CoBeSi (P4/nmm) by r²SCAN -> mean atomic volume 10.3 Å³/atom
Ga2B (P-3m1) by r²SCAN -> mean atomic volume 13.9 Å³/atom
Hf4PtSi5 (Pmmn) by r²SCAN -> mean atomic volume 16.2 Å³/atom
InSb3 (R-3m) by r2SCAN+rVV10 -> mean atomic volume 29.3 Å³/atom